Computed values

When the (11-20) surface of ordered MgSe0.25Te0.75 (space group R3m) (film thickness 11.2 Å) is calculated with HSEsol, the calculated smallest direct gap is 3.151 eV. We ran BLYP on a neutral Si-on-Sn antisite (SiSn) (site 1 of 2) in Si6 Sn1 (space group Cm) (in the tin-rich limit, using a cell of 42 atoms) (remark: doubtful: it includes the strain energy of another functional's geometry) and found that its energy of formation is -1.50 eV. When the (001) surface of Pt4In (space group Imma) (6.9 Å film) is calculated with HISS, the workfunction is 4.40 eV. When the (001) surface of Co1 Mo1 Ni2 (space group Cmcm) (film thickness 6.2 Å) is calculated with DFT-r2SCAN, the surface formation energy is 2.51 J m⁻². We ran TASK on the (110) surface of Ta2 Ti1 (space group I4/mmm) (film thickness 9.3 Å) and found that its density of electronic states g(E) within roughly 0.2 eV on either side of the Fermi level is 1.303 states/eV per atom. When substitutional Fe on the Co site (FeCo) in Co1 Si4 (space group P3121) (site fraction 1/6) is calculated with vdW-DF-cx, the density of electronic states g(E) within roughly 0.4 eV on either side of the Fermi level is 0.229 states/eV per atom. We ran DFT-PBEsol on Cu2 Fe1 Pd4 Pt2 (space group Imm2) and found that its magnetic moment is 0.49 Bohr magnetons per atom. We ran DFT-PBEsol on the (010) surface of H1 Rb1 S1 (space group P21/m) (film thickness 10.1 Å) and found that its ionization energy is 4.70 eV. We ran BEEF-vdW on neutral H in an interstitial position (H_{i}) in Ag1 O6 Sr2 W1 (space group C2/m) (30-site supercell) and found that its density of electronic states g(E) within roughly 0.4 eV on either side of the Fermi level is 0.209 states/eV per atom. We ran vdW-DF-C09 on Ir3Rh2 (space group I4/mmm) and found that its density of electronic states g(E) within roughly 0.4 eV on either side of the Fermi level is 1.121 states/eV per atom. When substitutional I on the S site (IS) (next to 3 Ge) in Ge6 S3 Sn1 Te4 (space group Cm) (site fraction 1/6) is calculated with vdW-DF2 (remark: doubtful: it includes the strain energy of another functional's geometry), the energy of substitution is 0.95 eV. When Ge2 N4 Zr1 (space group I-42d) is calculated with DFT-PBEsol, the formation energy from the elements is -0.58 eV per atom. We ran optB88-vdW on Cl substituting for S in BaCu3S3 (space group R-3) (1 in 12) (remark: doubtful: it includes the strain energy of another functional's geometry) and found that its energy of substitution is -0.97 eV. We ran DFT-PBEsol on CrRh (space group Cmmm) and found that its volume is 12.5 Å^3/atom. We ran HISS on the (11-20) surface of Cl1 H1 Ni1 O1 (space group P63mc) (film thickness 6.6 Å) and found that its magnetic moment is 0.50 Bohr magnetons per atom. When the (100) surface of Ba1 Se4 Ti1 Zn1 (space group P4/nbm) (film thickness 8.1 Å) is calculated with vdW-DF-cx, the calculated smallest direct gap is 1.996 eV. When a neutral Pt-on-Mg antisite (PtMg) in Mg1 Pd1 Pt1 Ti1 (space group F-43m) (32-site supercell) is calculated with DFT-HSE06, the density of electronic states g(E) within roughly 0.4 eV on either side of the Fermi level is 0.544 states/eV per atom. When a neutral Al vacancy in AlBNP (space group Pmc21) (64-atom cell) is calculated with DFT (LDA) (remark: doubtful), the total magnetic moment per cell is 0.000 Bohr magnetons and the largest atomic spin magnetic moment is 0.000 Bohr magnetons. We ran DFT-PBEsol on the (11-20) surface of Ta2WN3 (space group P-6m2) (5.8 Å film) and found that its surface formation energy is 2.80 J m⁻². When substitutional Bi on the Sn site (BiSn) in In2 Sn1 Te1 (space group I-42d) (site fraction 1/8) is calculated with DFT-r2SCAN (remark: doubtful), the energy of substitution is 0.07 eV. When the (100) surface of Ga1 Se2 Tl1 (space group I4/mcm) (film thickness 15.9 Å) is calculated with MS1 (remark: doubtful: it includes the strain energy of another functional's geometry), the surface formation energy is 0.14 J m⁻². When substitutional Bi on the Te site (Bi_{Te}) (next to 2 V and 1 Zr) in a sheet of S4 Te2 V1 Zr2 (site fraction 1/6) is calculated with DFT-PBEsol (remark: doubtful), the energy of substitution is 0.93 eV. We ran MACE-MPA-0 (machine-learned potential) on Nb2NiSi2 (space group C2/m) and found that its bulk modulus B_0 is 217 GPa. We ran OFR2 on Al1 Ga1 Mg12 Zn2 (space group P4/mmm) and found that its formation energy from the elements is -0.02 eV per atom.